HfO2 on SiO2/Si(001), O atom (bonded to 1 Si at 1.62 Å and 1 Al at 1.70 Å with an angle of 136°; bonded to the added Al; at the Si/SiO2 interface at the channel's upper face) at a Si dangling bond (backed by two Si and one O) with Al in place of the Si (charge 0; 0.7 Å into the Si from the Si/SiO2 interface at the channel's upper face) in a stack | HSE06 ΔSCF (remark: atoms' shifts narrowly missed their lab check; one small model of the interface) | core-level O 1s binding-energy shift (relative to the mean line inside the amorphous SiO2 on the channel's upper face without the defect) -1.65 eV
4H-SiC, magnesium-on-silicon substitution (Mg_Si), 4H polytype, charge -1, nearly C3v symmetry, atom: the defect's Mg, with 4 C as neighbours | r²SCAN | on-site force constant (stiffest axis, with all other atoms held) 13.8 eV/Å² | on-site force constant (middle axis, with all other atoms held) 12.8 eV/Å² | on-site force constant (softest axis, with all other atoms held) 9.59 eV/Å²
Ni2Al3 (space group P-3m1), interstitial O next to a vacancy of Al, vacancy on the 2d Al site | r²SCAN (remark: not checked against measurements; a lower pair with a displaced host atom isn't counted; only metastable, as the same atoms are lower as a pair) | formation energy relative to that of O's most stable site (extreme Ni-rich limit, where a native defect costs no energy) 2.31 eV | formation energy relative to that of O's most stable site (extreme Al-rich limit, where a native defect costs no energy) 3.70 eV | formation energy relative to that of O's most stable site (chemical potentials midway between their two extremes) 2.88 eV
hydroxylated monoclinic HfO2 (-111) with terminal and bridging OH densities of 2.3 and 2.3 nm⁻² respectively, reaction O-TaCl4* + H2O → O-TaCl3(OH)* + HCl (co-reactant's ligand exchange; following O-H* + TaCl5 → O-TaCl4* + HCl; the grafted Ta is bonded to two O of the surface), periodic cell with a 1.31 nm² cross section | HSE06-D3(BJ)//r2SCAN+rVV10 (remark: the reference surface relaxed to a lower form; the saddle covers only part of the step; the surface rearranged as it relaxed) | theoretical gap of the thin slab with its surface states (at the transition state) 4.47 eV
rutile SnO2, vacancy on the tin sublattice (V_Sn), total magnetic moment 2 μB for q = -2 and 1 μB for q = -3 | HISS (remark: one charge is never the lowest (negative U)) | mass-weighted displacement ΔQ between the charge states (-2/-3) 3.05 amu^½ Å | largest displacement of an atom between the charge states (-2/-3) 0.18 Å
a-InGaZnO4 (cooling rate 3 K/ps), O atom (neighbours Ga at 1.83 Å (which has 4 O), Ga at 1.84 Å (4 O), In at 2.33 Å (4 O); 3.62 Å from the defect) at an O vacancy (charge 0; the missing O was bonded to 1 In, 1 Ga and 1 Zn; nearest metals Zn at 1.5 Å, In at 1.6 Å, Ga at 2.6 Å, Ga at 3.3 Å and In at 3.7 Å) | r²SCAN (remark: such values missed their lab check; a learned potential made the glass) | quadrupole coupling C_Q of ¹⁷O 5.33 MHz | field-gradient asymmetry η 0.62
gaseous AlI3, name: aluminium triiodide | G0W0@ωB97X-D3(BJ)//ωB97X-D3(BJ) | binding energy of occupied level 1 (counted from the highest, with levels of like energy grouped) 9.8 eV
gaseous ReH2, name: rhenium dihydride | G0W0@ωB97X-D3(BJ)//ωB97X-D3(BJ) (remark: not checked against measurements; a ground state's spin is unsure) | binding energy of occupied level 7 (counted from the highest, with levels of like energy grouped) 12.2 eV | binding energy of occupied level 8 (counted from the highest, with levels of like energy grouped) 13.4 eV
antipolar orthorhombic (Pbca) Hf0.5Zr0.5O2 with Al on 12.5% of the cation sites and compensating vacancies on 3.12% of the O sites, clamped to the polar phase's (111) plane at -2% biaxial strain, in its own lowest orientation, one quasi-random Hf14Zr14Al4O62 cell | r2SCAN+rVV10 | effective coordination number of Al 5.2 | mean bond length of Al 1.914 Å | effective coordination number of Hf 6.4 | mean bond length of Hf 2.105 Å | effective coordination number of Zr 6.7 | mean bond length of Zr 2.131 Å
InAs (F-43m) with Ga on 3.12% of the In sites (5.6×10²⁰ cm⁻³), periodic array of neutral dopants, at the undoped r2SCAN+rVV10 lattice, no spin-orbit coupling | r²SCAN (remark: not checked against measurements) | number of free carriers per dopant in the host's bands 0.00
Zr (space group P6_3/mmc, #194), vacancy-mediated migration of bismuth, occupying the Zr lattice site, associated with a missing Zr atom | RPBE on r2SCAN geometries (remark: not checked against measurements) | migration barrier (within the (001) plane) 0.70 eV | upper bound on the migration barrier (in all three dimensions) 0.83 eV | top of the highest hop in which the guest moves (above the lowest guest-vacancy pair) 0.66 eV | solute-vacancy binding energy (positive if they attract) 0.27 eV
elementary step Mo(CH2CHCHCH2)3* → Mo(CH2CHCHCH2)2(CH2CHCHCH)* + H* on O-covered Mo(110) with 11.4 preadsorbed O atoms per nm², simulation cell of 1.75 nm² in the surface plane | rev-vdW-DF2 (remark: this method missed its lab check on clean surfaces' barriers; the layer has a lower arrangement that the search missed; a lower path may have been missed; any barrier to entering the layer is left out) | energy of the transition state relative to the gas-phase reactant -1.35 eV